First-principles data

Si-N bond scission by aqueous H₃PO₄ in Si(NH₂)F₂-NH₂ (a model cluster for Si3N4), 3 extra explicit H2O, [etchant] = 1 M, associative pathway by r2SCAN-D4/SMD//B3LYP-D4 (remark: this method missed its lab check; ωB97M-V's Si-N barriers are far below those from measured etch rates) => Gibbs energy barrier at 25 °C (largest rise from the reactants or any minimum reached first) 56.5 kJ/mol, log10 of the Eyring rate per bond in s⁻¹ (25 °C, 1 mol/L of etchant) 2.9
a-Al₂O₃ (7.2 OH/nm²), H2 adsorbed on a full inhibitor layer of bis(dimethylamino)dimethylsilane (bound by SiMe2(NMe2)2 + H* → SiC4H12N* + C2H7N; 1.8 per nm²), 1.11 nm² of surface per supercell by r2SCAN+rVV10 (remark: one patch of a glass that a learned potential made; the slab has a lower form) => shortest distance from the molecule's H to the surface's Al 2.83 Å, net Bader charge of the adsorbed molecule -0.01 e
Ti(OiPr)4 adsorbed on fluorinated β-Ga2O3(010), with 2.9 terminal F and 8.7 bridging F per nm², molecular adsorption, coverage 0.49 nm⁻² by r2SCAN+rVV10 (remark: not checked against measurements; the surface is metastable, as it has a lower form) => adsorption energy (negative if bound) -3.48 eV
the reaction Ir(acac)* + O* → Ir* + CH3C(O)2CHC(CH3)O* on Ir(211), acac: acetylacetonate by optB88-vdW//rev-vdW-DF2 (remark: the same calculation in rev-vdW-DF2 missed its lab check; the barrier may be too low, as DFT didn't follow the whole path; only an estimate, as no saddle converged) => activation barrier from the separately adsorbed reactants 1.54 eV
clean (111) facet of Cu, reaction C4H4N* + H2 → pyrrole + H* at a full inhibitor layer of pyrrole (bound by pyrrole → C4H4N* + ½ H2; 4.0 per nm²), 1.48 nm² of surface per supercell by optB88-vdW//r2SCAN+rVV10 (remark: r2SCAN+rVV10 missed its lab check on layers' densities and losses) => activation barrier (from the adsorbed state) 0.96 eV, transition-state energy (relative to the separated reactants) 0.86 eV, reaction energy (from the separated reactants to the adsorbed products) -0.60 eV, reaction energy (from the separated reactants to the separated products) 0.34 eV, reaction energy (from the separated reactants to the separated products, with the surface annealed) 0.20 eV, desorption energy of the gaseous product 0.95 eV
Si₀.₅Ge₀.₅(100)-(2×1) slab with one H adsorbed on each atom of the surface dimers, reaction Ge-H* + PH3 → Ge-PH2* + H2, 1.22 nm² of surface per supercell by r2SCAN+rVV10 (remark: this method missed its lab check on barriers; one random arrangement of the alloy) => activation barrier (from the adsorbed state) 2.13 eV, transition-state energy (relative to the separated reactants) 1.90 eV
In- and Nb-codoped o-HfO₂ (Pca2₁), In at 12.5% and Nb at 12.5% of the cation sublattice, zero stress, one Hf₂₄In₄Nb₄O₆₄ special quasirandom structure (SQS) by PBEsol (remark: not checked against measurements) => lattice constant a 5.238 Å, lattice constant b 5.009 Å, lattice constant c 5.048 Å
homogeneous gas reaction in which Ga(CH₃)₃ and SiH₂Cl₂ swap ligands to yield GaH(CH₃)₂ and SiHCl₂CH₃ by transition-state theory with Eckart tunneling on ωB97M-V//ωB97X-D3(BJ) (remark: not checked against measurements) => log10 of the reaction probability per collision (100 °C, high-pressure limit) -18.4, log10 of the reaction probability per collision (200 °C, high-pressure limit) -15.7, log10 of the reaction probability per collision (300 °C, high-pressure limit) -14.0, log10 of the reaction probability per collision (400 °C, high-pressure limit) -12.7
aqueous conversion of [WF6(H2O)] (capped trigonal prismatic, singlet) to [WF6(H2O)2] (dodecahedral, singlet), water gained or lost referenced to the liquid by r2SCAN-D4/SMD//B3LYP-D4 with no outer waters (remark: not checked against measurements) => standard Gibbs energy change at 25 °C 10.8 kJ/mol
a-InGaZnO (In:Ga:Zn = 1:1:2), Ga atom (bonded to 4 O; 2.45 Å from the defect) at interstitial H (charge -1; as a hydroxyl; nearest metals Ga at 2.5 Å, Zn at 2.8 Å, In at 2.9 Å, Ga at 3.0 Å and Zn at 3.3 Å) by HSE06 on r2SCAN geometries (remark: such values missed their lab check; a learned potential made the glass; metals trap two of the electrons, and in HSE06 such forms are almost never as stable as charge +1; includes a lasting rearrangement of the glass) => quadrupole coupling C_Q of ⁷¹Ga -16.8 MHz
HfO₂ (polar orthorhombic Pca2₁) doped with Ca on 3.12% of the cation sublattice and charge-balanced by vacancies on 1.56% of O sites, single-domain (111) epitaxial film at -1% in-plane biaxial strain, single Hf₃₁CaO₆₃ SQS, 1 ∥ long axis, 3 ∥ polarization defined relative to the fluorite phase by PBEsol (remark: not checked against measurements) => piezoelectric constant e33 -1.37 C/m², piezoelectric constant e31 -1.15 C/m², piezoelectric constant e32 -1.40 C/m², piezoelectric constant e15 -0.15 C/m², piezoelectric constant e24 0.64 C/m²
SiO2 on Si(001), Si atom (bonded to 1 S at 2.12 Å and 3 Si at 2.33 to 2.40 Å; bonded to the added S; 0.8 Å into the Si from the interface) at a Si dangling bond (backed by three Si, a model of the Pb1 centre) with added SH (charge 0; 0.4 Å into the amorphous SiO2 from the interface) in a stack by PBEsol ΔSCF on HSE06 geometries (remark: atoms' shifts narrowly missed their lab check; one small model of the interface; the frozen core made Si's shifts 12% too large in test molecules) => core-level Si 2p binding-energy shift (relative to the same atom without the defect) 0.25 eV, initial-state part of the Si 2p shift (relative to the same atom without the defect) 0.32 eV, final-state (screening) part of the Si 2p shift (relative to the same atom without the defect) -0.07 eV
e + BF₂(NH₃) → F + BF(NH₃)+ + 2e (dissociative ionization, gas phase) by r2SCAN-D4//ωB97X-D3(BJ) (remark: not checked against measurements) => thermochemical threshold energy at 0 K 12.70 eV
RuO(acac)* on Ru(0001), acac: acetylacetonate by rev-vdW-DF2 => shortest bond from adsorbate Ru to surface Ru 2.35 Å, shortest bond from adsorbate C to surface Ru 2.21 Å, shortest bond from adsorbate O to surface Ru 2.06 Å, longest C-C bond length within the adsorbate 1.51 Å, longest Ru-O bond length within the adsorbate 2.10 Å, longest C-O bond length within the adsorbate 1.38 Å
reaction Mo((CH3)3CN)2(N(CH3)2)2* → Mo(CH3C(CH2)(CH3)N)((CH3)3CN)(N(CH3)2)2* + H* on Mo(110) precovered with 14.3 Zn per nm², slab area 1.75 × 10⁻¹⁴ cm² per cell by harmonic transition-state theory on rev-vdW-DF2 (remark: this method missed its lab check on clean surfaces' barriers; may be too fast, as any rise to the separated fragments isn't counted) => log10 of the forward rate constant in s⁻¹ (200 °C) -4.9, log10 of the forward rate constant in s⁻¹ (300 °C) -1.8, log10 of the forward rate constant in s⁻¹ (400 °C) 0.3, log10 of the reaction probability per collision from the gas (300 °C) -14.5
gaseous Rh(CO)(N2), name: carbonyl(dinitrogen)rhodium by ωB97M-V//ωB97X-D3(BJ) => Rh 4d share of the orbital emptied by vertical ionization 57 %, Rh 5s share of the orbital emptied by vertical ionization 35 %, root-mean-square radius of the orbital emptied by vertical ionization 1.4 Å